At the r2SCAN meta-GGA level, rhombohedral Hf$_{2}$GaC in R$\bar{3}$m shows a volume of 16 Å^3/atom.